| formula | case | theory | remark | result |
|---|---|---|---|---|
| the gas-phase silylation Ru(C2H5)Cp(CO)2 + SiH4 → Ru(C2H5)(SiH3)(CO)2 + CpH | - | ωB97X-D3(BJ) | - | singlet TS entropy relative to isolated reactants (T = 298 K, p = 1 bar) -153.2 J/(mol K); ΔZPE‡ (singlet, relative to separated reactants) 1.1 kJ mol⁻¹ |
| AlF$_{3}$ + SiH$_{3}$ → AlF$_{2}$ + SiH$_{3}$F (abstraction, gas phase) | - | ωB97X-D3(BJ) | - | ΔS‡(298 K, 1 bar) relative to separated reactants on the doublet surface -130.7 J/(mol K); ZPE contribution to ΔH‡ relative to the separated reactants on the doublet surface 7.8 kJ mol⁻¹ |
| gas-phase proton-transfer reaction MoCl$_{5}$ + HI → MoCl$_{4}$I + HCl | - | ωB97X-D3(BJ) | - | ΔS‡(298 K, 1 bar) relative to separated reactants on the doublet surface -153.7 J/(mol K); ZPE contribution to ΔH‡ relative to the separated reactants on the doublet surface -1.8 kJ mol⁻¹ |
| the gas-phase ligand exchange GeCl4 + Si2H6 → GeHCl3 + SiH3SiH2Cl | - | ωB97X-D3(BJ) | - | singlet TS entropy relative to isolated reactants (T = 298 K, p = 1 bar) -141.0 J/(mol K); ΔZPE‡ (singlet, relative to separated reactants) 3.3 kJ mol⁻¹ |
| gas-phase reaction SiCl(CH3)3 + cyclo[OSiH2OSiH2OSiH2OSiH2] → Si(CH3)3(OSiH2OSiH2OSiH2OSiH2Cl) | second reactant: a molecular model of a siloxane ring of four Si; surface modeled: silica | ωB97X-D3(BJ) | - | singlet TS entropy relative to isolated reactants (T = 298 K, p = 1 bar) -207.3 J/(mol K); ΔZPE‡ (singlet, relative to separated reactants) 8.0 kJ mol⁻¹ |
| gas-phase silylation Si(CH3)3(N(CH3)2) + Si2H6 → CH3Si(CH3)2SiH3 + SiH3N(CH3)2 | - | ωB97X-D3(BJ) | - | singlet TS entropy relative to isolated reactants (T = 298 K, p = 1 bar) -205.3 J/(mol K); ΔZPE‡ (singlet, relative to separated reactants) 14.0 kJ mol⁻¹ |
| gas-phase reaction Al(CH3)3 + Si(OH)2(OSiH3)2 → Al(OSi(OH)(OSiH3)2)(CH3)2 + CH4 | second reactant: a molecular model of a geminal silanol; surface modeled: silica | ωB97X-D3(BJ) | - | singlet TS entropy relative to isolated reactants (T = 298 K, p = 1 bar) -185.4 J/(mol K); ΔZPE‡ (singlet, relative to separated reactants) -2.0 kJ mol⁻¹ |
| GeH$_{4}$ + CH$_{3}$ → GeH$_{3}$ + CH$_{4}$ (abstraction, gas phase) | - | ωB97X-D3(BJ) | - | ΔS‡(298 K, 1 bar) relative to separated reactants on the doublet surface -97.4 J/(mol K); ZPE contribution to ΔH‡ relative to the separated reactants on the doublet surface 2.3 kJ mol⁻¹ |
| gas-phase oxidative addition Ru(PhEt) + CH3OH → RuH(CH3O)(PhEt) | PhEt: ethylbenzene | ωB97X-D3(BJ) (ωB97X-V for some structures) | - | singlet TS entropy relative to isolated reactants (T = 298 K, p = 1 bar) -188.9 J/(mol K); ΔZPE‡ (singlet, relative to separated reactants) -5.6 kJ mol⁻¹ |
| gas-phase proton-transfer reaction NbF$_{5}$ + CH$_{3}$OH → Nb(CH$_{3}$O)F$_{4}$ + HF | - | ωB97X-D3(BJ) | - | singlet TS entropy relative to isolated reactants (T = 298 K, p = 1 bar) -154.6 J/(mol K); ΔZPE‡ (singlet, relative to separated reactants) -3.1 kJ mol⁻¹ |
| gas-phase protolysis Pt(CH3)3Cp + CH3OH → Pt(CH3O)(CH3)2Cp + CH4 | - | ωB97X-D3(BJ) | - | singlet TS entropy relative to isolated reactants (T = 298 K, p = 1 bar) -174.5 J/(mol K); ΔZPE‡ (singlet, relative to separated reactants) -9.9 kJ mol⁻¹ |
| the gas-phase reaction Hf(MeCp)2(CH3)2 + cyclo[CH2SiH2CH2SiH2] → Hf(CH2SiH2CH2SiH2CH3)(MeCp)2(CH3) | second reactant: a molecular model of a carbosilane ring of two Si; surface modeled: a low-k organosilicate | ωB97X-D3(BJ) | another of the model's groups binds in the highest saddle, which may lie too low | singlet TS entropy relative to isolated reactants (T = 298 K, p = 1 bar) -227.7 J/(mol K); ΔZPE‡ (singlet, relative to separated reactants) 19.0 kJ mol⁻¹ |
| gas-phase proton-transfer reaction In(CH$_{3}$)$_{3}$ + HI → In(CH$_{3}$)$_{2}$I + CH$_{4}$ | - | ωB97X-D3(BJ) | - | singlet TS entropy relative to isolated reactants (T = 298 K, p = 1 bar) -150.2 J/(mol K); ΔZPE‡ (singlet, relative to separated reactants) 2.3 kJ mol⁻¹ |
| gas-phase addition of H$_{2}$ to MoO$_{2}$I$_{2}$ to form Mo(OH)$_{2}$I$_{2}$ | - | ωB97X-D3(BJ) | - | singlet TS entropy relative to isolated reactants (T = 298 K, p = 1 bar) -126.7 J/(mol K); ΔZPE‡ (singlet, relative to separated reactants) 7.4 kJ mol⁻¹ |
| gas-phase reaction CH3C(O)OH + SiCl(OSiH3)3 → HCl + Si(OSiH3)3(OC(O)(CH3)) | second reactant: a molecular model of a chloride; surface modeled: silica | ωB97X-D3(BJ) | - | singlet TS entropy relative to isolated reactants (T = 298 K, p = 1 bar) -223.2 J/(mol K); ΔZPE‡ (singlet, relative to separated reactants) 6.1 kJ mol⁻¹ |
| gas-phase addition of NH$_{3}$ to MoO$_{2}$Cl$_{2}$ to form Mo(NH$_{2}$O)(OH)Cl$_{2}$ | - | ωB97X-D3(BJ) | - | ΔS‡(298 K, 1 bar) from separated reactants on the triplet surface -133.2 J/(mol K); zero-point energy contribution to the activation enthalpy relative to the separated reactants on the triplet pathway 5.9 kJ mol⁻¹ |
| homogeneous gas reaction in which Al(CH$_{3}$)$_{2}$Cl and SiCl$_{4}$ swap ligands to yield Al(CH$_{3}$)Cl$_{2}$ and SiCl$_{3}$CH$_{3}$ | - | ωB97X-D3(BJ) | - | singlet TS entropy relative to isolated reactants (T = 298 K, p = 1 bar) -188.5 J/(mol K); ΔZPE‡ (singlet, relative to separated reactants) 7.2 kJ mol⁻¹ |
| gas-phase protolysis Cu(iPr-amd) + CH3OH → Cu(CH3O) + HiPr-amd | HiPr-amd: N,N'-diisopropylacetamidine, iPr-amd: N,N'-diisopropylacetamidinate | ωB97X-D3(BJ) | - | singlet TS entropy relative to isolated reactants (T = 298 K, p = 1 bar) -186.8 J/(mol K); ΔZPE‡ (singlet, relative to separated reactants) -1.1 kJ mol⁻¹ |
| gas-phase ligand exchange Ru(CH3)Cp(CO)2 + SiH2Cl2 → RuCpCl(CO)2 + SiH2ClCH3 | - | ωB97X-D3(BJ) | - | singlet TS entropy relative to isolated reactants (T = 298 K, p = 1 bar) -169.2 J/(mol K); ΔZPE‡ (singlet, relative to separated reactants) 0.3 kJ mol⁻¹ |
| gas-phase reaction Ru(tmm)(CO)2 + Si(OH)(NH2)3 → RuH(OSi(NH2)3)(tmm)(CO)2 | second reactant: a molecular model of a silanol on nitride; surface modeled: silicon nitride; tmm: trimethylenemethane | ωB97X-D3(BJ) | - | ΔS‡(298 K, 1 bar) from separated reactants on the triplet surface -174.6 J/(mol K); zero-point energy contribution to the activation enthalpy relative to the separated reactants on the triplet pathway -17.2 kJ mol⁻¹ |
| the gas-phase abstraction Ru(C2H5)Cp(CO)2 + OH → Ru(C2H4)Cp(CO)2 + H2O | - | ωB97X-D3(BJ) | - | ΔS‡(298 K, 1 bar) relative to separated reactants on the doublet surface -140.1 J/(mol K); ZPE contribution to ΔH‡ relative to the separated reactants on the doublet surface -2.7 kJ mol⁻¹ |
| the gas-phase reaction Ru(dmbd)(CO)2 + cyclo[NHSiH2NHSiH2] → RuH(cyclo[NSiH2NHSiH2])(dmbd)(CO)2 | second reactant: a molecular model of a silazane ring of two Si; surface modeled: silicon nitride; dmbd: 2,3-dimethylbutadiene | ωB97X-D3(BJ) | a structure keeps a stray imaginary mode | singlet TS entropy relative to isolated reactants (T = 298 K, p = 1 bar) -179.6 J/(mol K); ΔZPE‡ (singlet, relative to separated reactants) -6.7 kJ mol⁻¹ |
| the gas-phase reaction Ru(C2H5)Cp(CO)2 + cyclo[OSiH2OSiH2OSiH2OSiH2] → Ru(OSiH2OSiH2OSiH2OSiH2CH2CH3)Cp(CO)2 | second reactant: a molecular model of a siloxane ring of four Si; surface modeled: silica | ωB97X-D3(BJ) | - | singlet TS entropy relative to isolated reactants (T = 298 K, p = 1 bar) -211.3 J/(mol K); ΔZPE‡ (singlet, relative to separated reactants) -3.3 kJ mol⁻¹ |
| Pt(CH$_{2}$CHCH$_{2}$)$_{2}$ + HI → PtH(CH$_{2}$CHCH$_{2}$)$_{2}$I (gas phase, oxidative addition) | - | ωB97X-D3(BJ) | - | singlet TS entropy relative to isolated reactants (T = 298 K, p = 1 bar) -141.3 J/(mol K); ΔZPE‡ (singlet, relative to separated reactants) 5.0 kJ mol⁻¹ |